Calculated properties

r2SCAN predicts that full-Heusler Pd2ScSn has a ρph(300 K) along the best-conducting direction (r2SCAN) of 47.46 uOhm cm.

PBEsol with the coupling to phonons predicts that Ra2Mg (I4/mmm) has a linear specific heat coefficient of 9.08 mJ/(mol K²).

HSE06 gives B4N4P4Se3 (C2/m) a calculated direct band gap of 2.98 eV.

r²SCAN+rVV10 gives Bi2CuKS4 (C2/m) a frequency of the lowest Γ-point optical mode of -7 cm⁻¹ and a highest phonon frequency at Γ with the non-analytical term correction of 374 cm⁻¹.

optB86b-vdW predicts that InSBr (R3m) has a mass per unit volume of 4.74 g cm⁻³ and an energy above the lowest-energy combination of other phases of -9 meV per atom.

r2SCAN predicts that AgInPb2S4 (P2/m) has an average volume per atom of 23.0 Å3/atom.

r2SCAN predicts that perovskite sodium antimonate (Pnma) has a mass per unit volume of 5.67 g cm⁻³, an energy above the lowest-energy combination of other phases of 49 meV per atom and a crystal binding energy relative to isolated atoms of 4.17 eV per atom. In the lab, NaSbO3 (brizziite, R-3) shows a density of 4.82 g/cm³ (specific gravity).

r2SCAN predicts that Ir3Mg2Si (Cmcm) (without spin polarization) has an average volume per atom of 15.4 Å3/atom.

r²SCAN+rVV10 with independent particles and r²SCAN+rVV10's gap, where absorption reaches 1 per μm predicts that HfSiTe4 (Cmc21) (remark: by direct transitions alone, 0.45 eV above the indirect gap) has an absorption onset (α = 1 μm⁻¹) of 0.99 eV.

r²SCAN+rVV10 gives Br4K2Mg (I4/mmm) (remark: without LO-TO splitting) a top zone-centre optical mode of 246 cm⁻¹.

r2SCAN predicts that BiTeBr (P3m1) has an ε∞ of 8.95.

r2SCAN predicts that AcGa2 (P6/mmm) has a ρph(300 K) along the best-conducting direction (r2SCAN) of 45.84 uOhm cm, a ratio of the largest to the smallest principal resistivity calculated with r2SCAN of 1.74, a phonon contribution to the resistivity at 77 K (Ziman formula, r2SCAN meta-GGA) of 11.39 uOhm cm, a temperature coefficient of the phonon-limited resistivity at room temperature in r2SCAN of 0.34 % per K, a τ_Drude (300 K, r2SCAN) of 6.3 fs and a plasma energy ħω_p (r2SCAN) of 3.80 eV.